An I atom (in H2ISi; bonded to Si, and to Zr of the surface) of reacted SiH2I2 (split into H2ISi (on O and Zr) and I (on Zr)) on clean m-ZrO2(-111) (at a coverage of 0.75/nm²) was studied in r2SCAN+rVV10 (remark: other products may be lower), where its iodine–silicon bond length equals 2.51 Å, its adsorbate–surface I–Zr bond length equals 3.30 Å and its Δz above the uppermost heavy atom of the adsorbate-free surface equals 2.0 Å.
Within r2SCAN+rVV10, an I atom (bonded to Si and Ni of the surface; one of 2 alike) of reacted SiI4 (split into I2Si (on Ni and Si) and 2 × I (on Ni and Si)) on bare NiSi(010), in the setting Pnma, whose b is the shortest axis (coverage 0.89 per nm²) (remark: the thin slab distorts; the surface is metastable, as it has a lower form; other products may be lower) is found to have an adsorbate–surface I–Si bond length of 2.63 Å, an adsorbate–surface I–Ni bond length of 2.81 Å and a Δz above the uppermost heavy atom of the adsorbate-free surface of 2.1 Å.
An I atom (bonded to Si, and to In of the surface) of intact adsorbed SiH2I2 on pristine am-InGaZnO4 surface (at a coverage of 0.86/nm²) was studied in r2SCAN+rVV10 (remark: one small patch, and a learned potential made the glass; at best metastable, as a reacted form is lower), where its iodine–silicon bond length equals 2.55 Å, its adsorbate–surface I–In bond length equals 3.16 Å and its Δz above the uppermost heavy atom of the adsorbate-free surface equals 0.9 Å.
Within r2SCAN+rVV10, an I atom (in I3Si; bonded to Si) of reacted SiI4 (split into I3Si (on Al and O) and I (on Al)) on pristine (0001) facet of α-phase Al2O3 (at a coverage of 0.73/nm²) (remark: other products may be lower) is found to have an iodine–silicon bond length of 2.43 Å and a Δz above the uppermost heavy atom of the adsorbate-free surface of 5.4 Å.